Simulation summary

Compound  Space group  Case  Theory  Remark  Result
beryllium tin phosphide (BeSnP2)  I-42d, no. 122  -  r2SCAN+rVV10  -  κ_L along the highest-κ direction at 300 K (r2SCAN, BTE) 36.40 W/m-K
ordered In0.125Ga0.875As  F-43m, no. 216  -  DFT (r2SCAN)  -  κ_L along the highest-κ direction at 300 K (r2SCAN, BTE) 24.94 W/m-K
Sc2GeO5  P2_1/c, no. 14  -  DFT (r2SCAN)  -  κ_L along the highest-κ direction at 300 K (r2SCAN, BTE) 2.22 W/m-K
Li2PbGeO4  I-42m, no. 121  -  DFT (r2SCAN)  -  κ_L along the highest-κ direction at 300 K (r2SCAN, BTE) 2.71 W/m-K
lithium niobate-type magnesium titanate  -  -  DFT (r2SCAN)  -  κ_L along the highest-κ direction at 300 K (r2SCAN, BTE) 12.62 W/m-K
Tb2Ge2O7  Fd-3m  -  DFT (r2SCAN)  -  κ_L along the highest-κ direction at 300 K (r2SCAN, BTE) 5.96 W/m-K
MgBeSi2P4  I-4, no. 82  -  DFT (r2SCAN)  -  κ_L along the highest-κ direction at 300 K (r2SCAN, BTE) 37.24 W/m-K
CaGd2Te4  C2/m  temperature: 300  r2SCAN+rVV10  without scattering by spins  κ_L along the highest-κ direction at 300 K (r2SCAN, BTE) 4.11 W/m-K; isotope-pure κ_ph at T = 300 K, averaged over directions (BTE, r2SCAN) 2.96 W/m-K; lattice thermal conductivity along the a axis at 300 K from the Boltzmann transport equation with r2SCAN 2.55 W/m-K; b-axis lattice thermal conductivity at 300 K from the Boltzmann transport equation with r2SCAN 4.11 W/m-K; κ_L,c(300 K) from DFT (r2SCAN) + phonon BTE 2.30 W/m-K
Zn2GeO4 (zinc germanate)  Pnma, no. 62  -  DFT (r2SCAN)  -  κ_L along the highest-κ direction at 300 K (r2SCAN, BTE) 11.77 W/m-K
calcium hafnium nitride (Ca4HfN4)  P-1, no. 2  -  DFT (r2SCAN)  -  κ_L along the highest-κ direction at 300 K (r2SCAN, BTE) 7.71 W/m-K
GeSi2O6  C2/c, no. 15  -  DFT (r2SCAN)  -  κ_L along the highest-κ direction at 300 K (r2SCAN, BTE) 4.76 W/m-K
copper zinc aluminum sulfide (CuZn2AlS4)  I-4, no. 82  temperature: 300  DFT (r2SCAN)  -  κ_L along the highest-κ direction at 300 K (r2SCAN, BTE) 12.13 W/m-K; isotope-pure κ_ph at T = 300 K, averaged over directions (BTE, r2SCAN) 12.24 W/m-K; four-phonon contribution to the total scattering rate of heat-carrying phonons at 300 K (BTE, r2SCAN) 13.6 %; MFP below which phonons contribute 50% of κ_lat at 300 K (r²SCAN, BTE) 337.9 nm; lattice thermal conductivity along the a axis at 300 K from the Boltzmann transport equation with r2SCAN 12.08 W/m-K; b-axis lattice thermal conductivity at 300 K from the Boltzmann transport equation with r2SCAN 12.08 W/m-K
Mg2PN3  Cmc2_1, no. 36  -  DFT (r2SCAN)  -  κ_L along the highest-κ direction at 300 K (r2SCAN, BTE) 30.62 W/m-K; r2SCAN isotope effect P = (κ_pure − κ_nat)/κ_nat on the lattice thermal conductivity at 300 K 2.5 %
mercury zinc selenide (Hg2ZnSe3)  Imm2, no. 44  temperature: 300  r2SCAN+rVV10  without scattering by electrons  κ_L along the highest-κ direction at 300 K (r2SCAN, BTE) 0.86 W/m-K; isotope-pure κ_ph at T = 300 K, averaged over directions (BTE, r2SCAN) 0.59 W/m-K; lattice thermal conductivity along the a axis at 300 K from the Boltzmann transport equation with r2SCAN 0.86 W/m-K; b-axis lattice thermal conductivity at 300 K from the Boltzmann transport equation with r2SCAN 0.43 W/m-K; κ_L,c(300 K) from DFT (r2SCAN) + phonon BTE 0.49 W/m-K
Zn2Si2AsP3  C2  -  DFT (r2SCAN)  -  κ_L along the highest-κ direction at 300 K (r2SCAN, BTE) 25.14 W/m-K
double perovskite strontium yttrium tantalate  -  -  DFT (r2SCAN)  -  κ_L along the highest-κ direction at 300 K (r2SCAN, BTE) 3.34 W/m-K